First-principles data

half-Heusler ScNiBi(110) surface in F-43m, 6.5 Å thick film
functional: DFT (LDA)
remark: doubtful: it includes the strain energy of another functional's geometry
specific surface energy: 1.49 J/m2

strontium magnesium gold germanide SrMgAu2Ge2 in P-3m1, (11-20) facet, 8.9 Å thick film
functional: TM
remark: doubtful: it includes the strain energy of another functional's geometry
specific surface energy: 1.00 J/m2

dibarium silicide (Ba2Si) in Pnma, (010) facet, 7.9 Å thick film
functional: SevenNet-0+D3(BJ) (machine-learned potential)
specific surface energy: 0.47 J/m2

La-Ag-In-Ga compound LaAgInGa in F-43m, (110) facet, 10.0 Å thick film
functional: DFT (PBEsol)
specific surface energy: 0.82 J/m2

Zn2SnSiAs4(100) surface in I-42m, 14.2 Å thick film
functional: DFT (r2SCAN)
specific surface energy: 0.86 J/m2

Pd2Si in Fm-3m, (111) surface, 13.1 Å film
functional: HISS
remark: doubtful: it includes the strain energy of another functional's geometry
specific surface energy: 0.82 J/m2

lanthanum ruthenium silicide La2RuSi in R3m, (11-20) facet, 8.4 Å thick film
functional: DFT (PBEsol)
specific surface energy: 1.04 J/m2

MgZnO2 in P-4m2, (100) surface, 11.3 Å film
functional: DFT (r2SCAN)
specific surface energy: 1.33 J/m2

Sr-Ni-Sn compound SrNi4Sn2 in I4/mcm, (101) facet, 10.9 Å thick film
functional: SevenNet-l3i5 (machine-learned potential)
specific surface energy: 0.97 J/m2

strontium gold phosphide SrAuP in P2_13, (001) facet, 13.1 Å thick film
functional: HISS
remark: doubtful: it includes the strain energy of another functional's geometry
specific surface energy: 0.81 J/m2

Mg-Y-Ir-Pt compound Mg3Y3IrPt2 in P-62m, (10-10) facet, 12.6 Å thick film
functional: hybrid DFT (HSE06)
remark: doubtful: it includes the strain energy of another functional's geometry
specific surface energy: 1.19 J/m2

Mg2YAg in F-43m, (110) surface, 7.4 Å film
functional: r2SCAN+D3(BJ)+SOC
remark: doubtful: it includes the strain energy of another functional's geometry
specific surface energy: 1.15 J/m2